Computed values

compound & system & method & remark & Ti 2p3/2 binding energy shift relative to the substrate peak [eV] \\
\hline
clean (100) surface of TiN & surface Ti atom (bonded to 5 N, and to C of the adsorbate; 0.1 Å above the adsorbate-free surface's top heavy atom) beside intact adsorbed Mo(CO)6, adsorbed at an areal density of 0.86/nm² & PBEsol ΔSCF on r2SCAN+rVV10 geometries & its lab check passed, but had no case like this & -0.07 \\